Simulation summary

We ran r2SCAN+rVV10 on the reaction O-H* + Hf(NEtMe)4 → O-Hf(NEtMe)3* + HNEtMe (Hf(NEtMe)4 = tetrakis(ethylmethylamido)hafnium) on amorphous Ta2O5 with 4.7 OH per nm² (1.27 nm² cell) (remark: one patch of a glass that a learned potential made; the slab has a lower form) and found that its length of the new Hf-O bond in the product is 2.02 Å. We ran r2SCAN+rVV10 on rev-vdW-DF2 geometries on an ordered monolayer of the phosphonic acid C12H27O3P (R-PO(OH)2 → RPO3H* + ½ H2, R = dodecyl) on bare Cu(111) (3.64 molecules per nm², 1 per cell) (remark: not checked against measurements) and found that its ΔE_rxn per molecule (vs uncoated surface + gas, negative if favourable) is -2.59 eV and its Φ_bare is 4.95 eV. When the Cu(PF3) + Cl⁻ channel of DEA to gaseous CuCl(PF3) is calculated with B2GP-PLYP-D3(BJ)//ωB97X-D3(BJ) (remark: not checked against measurements), the E_th (thermochemical, 0 K) is 1.52 eV. When one added water molecule (whole or as two hydroxyls) in amorphous In-Ga oxide (In:Ga = 1:2) (at a site beside a void where it rests at charge 0 as two hydroxyls, with O bonded to Ga at 1.97 Å, In at 2.20 Å, In at 2.64 Å, and O bonded to Ga at 1.90 Å, Ga at 1.97 Å, Fermi level at the conduction band minimum, against water vapour) is calculated with DD-PBE0 (remark: a learned potential made the glass; not checked against measurements, and a related check on crystals missed; without dispersion; one site in one model), the formation energy in charge state 0 is -0.85 eV. When a Zn atom (neighbours O at 1.90, 1.99, 2.02, 2.21 and 2.36 Å; nearest metal Ga at 2.78 Å) in amorphous InGaZnO4 with a low mass density of 5.53 g cm⁻³ (melt-quench model no. 5, without defects) is calculated with r2SCAN ΔSCF (remark: not checked against measurements; a learned potential made the glass), the Zn 2p binding energy relative to the average for zinc in the defect-free film is 0.09 eV. We ran optB88-vdW//rev-vdW-DF2 on tailed-C7 adsorbed on Rh(211) (tailed-C7: a ring of six bare carbon atoms with a seventh on it) (remark: the same calculation in rev-vdW-DF2 missed its lab check) and found that its formation energy (reference species: CH4(g), H2(g)) is 11.72 eV. When pseudomorphic Os on Al(100) is calculated with RPBE (remark: the same calculation in r2SCAN+rVV10 missed its lab check on wetting), the formation energy per atom of monolayer 1 relative to the unstrained bulk metal (negative = wetting) is 1.17 eV, the energy per atom to add ML 2, referenced to strain-free bulk metal is -0.06 eV, the energy per atom to add ML 3, referenced to strain-free bulk metal is 0.47 eV, the change in surface energy on adding the first monolayer, relative to the bulk metal is 2.26 J m⁻², the energy released per atom on forming the first monolayer from free gas-phase atoms (positive if exothermic) is 6.43 eV and the energy per film atom to move the first monolayer from on top of the substrate to just below its top layer is -1.66 eV. When Si migration by the vacancy mechanism in WC in P-6m2 (on C's site, paired with a vacancy of C, rich limits set by the pure elements or spontaneous vacancies, ignoring other compounds) is calculated with optB86b-vdW on r2SCAN geometries (remark: the same calculation in r2SCAN missed its lab check; diffusion in real samples may be far faster), the activation energy of diffusion with equilibrium vacancies, W-rich is 5.31 eV and the activation energy of diffusion with equilibrium vacancies, C-rich is 5.80 eV. When the reaction CH3* + H* → CH4(g) (recombinative desorption) at two neighbouring rebonded atoms at a step's foot (Si-CH3 and Si-H) on Si(001)-(2×1) with SB steps having rebonded edges and Cl passivation away from the reaction site (lateral cell area of 4.73 nm²) is calculated with HSE06-D3(BJ)//r2SCAN+rVV10 with a ωB97M-V cluster correction (remark: r2SCAN+rVV10 missed its lab check on barriers; a state with two lone dangling bonds may have a lower, spin-polarized form), the activation energy is 3.31 eV. We ran LAK on r2SCAN geometries on an O atom (bonded to 1 In and 2 Ga at 1.83 to 2.14 Å) (the 2nd highest in coupling of 3 such) in amorphous In-Ga-Zn-O (In:Ga:Zn = 1:4:1) (melt-quench model no. 2, without defects) (remark: such values missed their lab check; a learned potential made the glass) and found that its electric quadrupole coupling constant C_Q of the O-17 nucleus is 5.89 MHz. When RuCp2 adsorbed on hydroxylated α-Al2O3(0001), with 15.3 bridging OH per nm² (molecularly adsorbed at 0.73 per nm²) is calculated with r2SCAN+rVV10, the q_ads (Bader, net) is 0.00 e and the adsorption-induced change in vacuum level, ΔE_vac is 0.05 eV. We ran r2SCAN+rVV10 on r2SCAN geometries on an interstitial La in organosilicate glass (SiCOH), CH3/Si = 1/3 (q = +1 e, averaged over the simulation cells) (remark: not checked against measurements; the glass is a bond-switching model; a lower path may be missing) and found that its migration energy barrier to a distance of 10 Å, referenced to the lowest site is 2.97 eV. We ran HSE06 on o-HfO2 (Pca21) with 6.25 cation % Y filled layer by layer into adjacent cation planes stacked along [001] and compensating vacancies at 1.56% of the O positions (Hf30Y2O63 periodic cell, no epitaxial constraint, relaxed lattice) (remark: not checked against measurements) and found that its orientationally averaged ε_∞ is 4.36. We ran optB88-vdW//rev-vdW-DF2 on dissociation of adsorbed MoO2Br into MoO2* and Br* on Si-terminated Mo3Si(110) (remark: this method puts whole depositions too far uphill) and found that its surface reaction energy ΔE, each adsorbate in its own cell is -0.12 eV. We ran DD-PBE0 on HSE06 geometries on N on O's site next to interstitial H in HfSiO4 in I41/amd (charge -1, spin 1/2, about C1 symmetry, nucleus: Hf with 8 O at 2.18 to 2.31 Å, with the most spin) (remark: hardly checked against measurements for such a metal; this charge is never the stable one; the orbital term is left out, and may be large; the isotropic part lacks core polarization) and found that its A_iso(¹⁷⁷Hf) is -136 MHz and its axial part (A∥ − A_iso)/2 of the ¹⁷⁷Hf hyperfine tensor is -19.6 MHz. We ran LDA on wurtzite Ga0.75Sc0.25N containing 12.5 at.% yttrium relative to total cations (zero stress, one Ga30Sc12Y6N48 special quasirandom structure (SQS)) (remark: not checked against measurements) and found that its longitudinal sound velocity v_33^D is 6.63 km s⁻¹.